Calculated properties

[WC] β-Ti: D(EF) = 2.039 states/eV per atom, Fermi velocity averaged over the Fermi surface = 3.157 10⁵ m/s
[DFT-PBE] Zn5Ga3 (R-3m) (remark: doubtful): D(EF) = 0.225 states/eV per atom
[LDA+SOC] LaN (Fm-3m), lattice parameters set to PrN values: D(EF) = 0.304 states/eV per atom, Fermi velocity averaged over the Fermi surface = 3.734 10⁵ m/s
[DFT-PBE] MgCoNi2C (P4/mmm), +1.5% [100]/[001] shear strain: D(EF) = 0.674 states/eV per atom
[r²SCAN+SOC] Pt2GeSi (Pmn21), +1% biaxial strain in the (010) plane: D(EF) = 0.222 states/eV per atom
[vdW-DF-C09] ScNbC2 (R-3m), +1% biaxial strain in the (0001) plane: D(EF) = 0.160 states/eV per atom, Fermi velocity averaged over the Fermi surface = 5.263 10⁵ m/s
[DFT-r2SCAN] delta-AuSn: D(EF) = 0.313 states/eV per atom, Fermi velocity averaged over the Fermi surface = 11.90 10⁵ m/s
[LDA (VWN)] GaAs (I4mm), under 1.5 GPa: D(EF) = 0.468 states/eV per atom, Fermi velocity averaged over the Fermi surface = 7.856 10⁵ m/s
[PW91] TiWAl (P-6m2): D(EF) = 0.450 states/eV per atom, Fermi velocity averaged over the Fermi surface = 4.956 10⁵ m/s
[WC] PtPdZn2 (Pmmm), +2% (001) biaxial strain, out-of-plane dimension fixed: D(EF) = 0.201 states/eV per atom, Fermi velocity averaged over the Fermi surface = 11.04 10⁵ m/s, E(ε) − E(0) = 13.86 meV atom⁻¹, mean in-plane normal stress in the tension-positive convention = 7.191 GPa
[rSCAN] Ti2CN (P4/mmm): D(EF) = 0.291 states/eV per atom, Fermi velocity averaged over the Fermi surface = 6.564 10⁵ m/s
[DFT-PBE] AuSi4 (Ccce), under 5 GPa: D(EF) = 0.389 states/eV per atom
[DFT-PBEsol] HfV (R-3m): D(EF) = 1.855 states/eV per atom, Fermi velocity averaged over the Fermi surface = 3.570 10⁵ m/s
[vdW-DF-C09] SrPbZrRuO6 (I-4): D(EF) = 0.286 states/eV per atom, spin polarisation near the Fermi level = -99.35 %, max. atomic spin moment ms = 1.306 μB
[DFT-r2SCAN] rock-salt NbC (Fm-3m): D(EF) = 0.359 states/eV per atom, Fermi velocity averaged over the Fermi surface = 8.427 10⁵ m/s
[AM05] HfN (Fm-3m), under 9 GPa: D(EF) = 0.289 states/eV per atom, Fermi velocity averaged over the Fermi surface = 11.41 10⁵ m/s
[DFT (LDA)] Al2Ge2Se2S3 (P3m1): D(EF) = 0.033 states/eV per atom
[DFT-PBEsol] delta1-MoN: D(EF) = 0.522 states/eV per atom, Fermi velocity averaged over the Fermi surface = 6.562 10⁵ m/s
[DFT (LDA)] Ba2TiNbSe6 (P-3m1): D(EF) = 0.148 states/eV per atom
[DFT-r2SCAN] Nb (Im-3m): D(EF) = 1.430 states/eV per atom, Fermi velocity averaged over the Fermi surface = 6.127 10⁵ m/s
[revPBE] Pd3Cd3Sb2 (Pm): D(EF) = 0.393 states/eV per atom
[DFT-PBEsol] NiPdSi2 (P21), at 8 GPa: D(EF) = 0.242 states/eV per atom
[SCAN] FeCoZnSi (F-43m), at 3 GPa: D(EF) = 0.554 states/eV per atom, Fermi velocity averaged over the Fermi surface = 3.599 10⁵ m/s, spin polarisation near the Fermi level = -57.76 %, max. atomic spin moment ms = 2.712 μB
[r²SCAN+rVV10] CoB (Cmcm): D(EF) = 0.325 states/eV per atom, Fermi velocity averaged over the Fermi surface = 3.275 10⁵ m/s
[DFT-PBEsol] YNbC2 (R-3m): D(EF) = 0.177 states/eV per atom, Fermi velocity averaged over the Fermi surface = 5.174 10⁵ m/s
[revPBE] SnGe (P63/mmc), at 6 GPa: D(EF) = 0.522 states/eV per atom
[WC] PtBi4 (P4/nbm), +1.8% [110]/[001] shear strain (remark: doubtful): D(EF) = 0.464 states/eV per atom
[DFT-PBEsol] HfVSi2 (Cmmm): D(EF) = 0.529 states/eV per atom, Fermi velocity averaged over the Fermi surface = 3.815 10⁵ m/s
[DFT-PBEsol] Ti3NiSi4 (Pm), under 5 GPa: D(EF) = 0.488 states/eV per atom
[PBE+SOC] rock salt HfC: D(EF) = 0.133 states/eV per atom
[DFT-r2SCAN] NiSiN2 (P3m1): D(EF) = 0.547 states/eV per atom, Fermi velocity averaged over the Fermi surface = 2.680 10⁵ m/s
[AM05] ScCd4 (I4/m), -1% uniaxial strain along [001]: D(EF) = 0.527 states/eV per atom